| formula | space group | case | functional | result |
|---|---|---|---|---|
| hexagonal Al$_{6}$MnSi$_{2}$ | P-62m | - | DFT-HSE06 | average DOS within approximately ±0.2 eV of the Fermi level 0.226 states/eV per atom; shear modulus (VRH average) 64.51 GPa; Hill-averaged Young's modulus 161.2 GPa; C$_{11}$ 208.5 GPa; C$_{12}$ 68.66 GPa; C$_{13}$ 71.84 GPa |
| tetragonal YMg$_{4}$Sr$_{3}$ | P4/mmm | - | DFT-HSE06 | average DOS within approximately ±0.2 eV of the Fermi level 0.766 states/eV per atom; shear modulus (VRH average) 16.78 GPa; Hill-averaged Young's modulus 40.73 GPa; C$_{11}$ 38.67 GPa; C$_{12}$ 16.82 GPa; C$_{13}$ 17.33 GPa |
| tetragonal Zn$_{2}$MnCaBaAs$_{2}$O$_{2}$ | I4mm | - | DFT-r2SCAN | average DOS within approximately ±0.2 eV of the Fermi level 0.080 states/eV per atom; spin polarization around the Fermi energy 9.36 %; maximum site-projected spin moment 4.314 μB |
| tetragonal TaSr$_{2}$O$_{4}$ | I4/mmm | +3% uniaxial strain along [100], other dimensions held | MS2 | average DOS within approximately ±0.2 eV of the Fermi level 0.376 states/eV per atom |
| tetragonal Ag$_{3}$Ni | P4/nmm | - | DFT-PBEsol | average DOS within approximately ±0.2 eV of the Fermi level 0.605 states/eV per atom; spin polarization around the Fermi energy -39.57 %; maximum site-projected spin moment 0.414 μB; orbital magnetic moment μ$_{L}$ of the most magnetic species 0.039 μB |
| tetragonal Ni$_{2}$PdMoGe$_{2}$ | P4mm | +3.6% shear strain between [110] and [001] | revTPSS | average DOS within approximately ±0.2 eV of the Fermi level 0.842 states/eV per atom |
| orthorhombic PtCoFe$_{2}$La$_{2}$B$_{4}$ | C222 | - | r2SCAN+SOC | average DOS within approximately ±0.2 eV of the Fermi level 0.456 states/eV per atom |
| orthorhombic Cu$_{3}$Pt$_{2}$Co | Pmmm | - | DFT-r2SCAN | average DOS within approximately ±0.2 eV of the Fermi level 0.489 states/eV per atom; spin polarization around the Fermi energy -35.57 %; shear modulus (VRH average) 69.68 GPa; Hill-averaged Young's modulus 186.9 GPa; maximum site-projected spin moment 2.191 μB; orbital magnetic moment μ$_{L}$ of the most magnetic species 0.053 μB |